Formula & Symmetry & Case & Method & Remark & Principal value of A(¹⁹F) with the smallest magnitude [MHz] & Principal value of A(¹⁹F) with the second-largest magnitude [MHz] & Largest-magnitude principal value of the ¹⁹F hyperfine tensor [MHz] & Core-electron contribution A_1c to the ¹⁹F Fermi contact term [MHz] \\
\hline
orthorhombic hafnia (HfO2) & Pca21 & complex of substitutional fluorine on the oxygen site and substitutional titanium on the hafnium site (F_O–Ti_Hf), charge -1, spin 1, on the O site with 3 Hf at a mean 2.10 Å, about C1 symmetry, nucleus: F with 1 Ti at 2.20 Å, 2 Hf at 2.20 to 2.23 Å and 1 O at 2.45 Å, part of the defect, 2.2 Å from the atom with the most spin & HSE06 hybrid DFT & the electron may be partly the host's own; in a test radical the isotropic part was over 25% off the all-electron value & 2.46 & -2.67 & -9.57 & -2.52 \\